DFT results

| Compound | Symmetry | Functional | Computed least direct gap [eV] |
|---|---|---|---|
| Ba3SiTe5 | I4/mcm | HSE06 | 0.97 |